First-principles data

When a Zn interstitial (Zn_i) in zinc-blende SiGe (chemically ordered alloy, most stable configuration at every charge state) is calculated with HSE06 (remark: a charge isn't stable at this strain; not checked against measurements), the ΔE_form (+2% biaxial strain, (001) plane, q = +2, EF at VBM) is 156 meV.

When Al on Hf's site next to C on O's site in HfZrO4 in Pc (an ordered alloy, in its lowest form at each charge) is calculated with HSE06 (remark: the supercell may bias an open shell's anisotropy; a charge isn't stable at this strain; not checked against measurements), the E_form(ε_biax = +2%) − E_form(ε_biax = 0), (001) plane, q = 0 is -43 meV.

We ran HSE06 on Cu on Ga's site in CuAu-I ordered InGaAs2 in P-4m2 (an ordered alloy, in its lowest form at each charge) (remark: a charge isn't stable at this strain; not checked against measurements) and found that its ΔE_form (+2% biaxial strain, (001) plane, q = -2, EF at VBM) is 58 meV.

When an oxygen divacancy (VO–VO) in wurtzite ZnO (most favourable atomic arrangement for each defect charge) is calculated with HSE06 (remark: the pair may not be bound; it may have changed its form; not checked against measurements), the E_form(ε_biax = +2%) − E_form(ε_biax = 0), (001) plane, q = 0 is 250 meV.